Calculated properties

Task: estimate the HISS result for N on C's site with added H near the interface of SiO2 on 4H-SiC(11-20) (2.4 Å into the 4H-SiC from interface 1) (remark: one site in one model; a metastable level in HSE06; the passivant doesn't stay bonded at the defect; its depth differs with its charge; the same calculation in HSE06 missed its lab check).
Answer: transition level above valence band of 4H-SiC (+2/+1) 0.88 eV

Q: What does r2SCAN give for a near-interface V_O at the 4H-SiC(0001)/Al₂O₃ interface (4.3 Å into the amorphous Al2O3 from interface 2, the C face, (000-1), of 4H-SiC against Al2O3, at a site bonded to 3 Al) (remark: one site in one model; not converged with the cell's size; a lower structure may be missing; the same calculation in HSE06 missed its lab check)?
A: The transition level above valence band of 4H-SiC (+2/0) is 1.08 eV.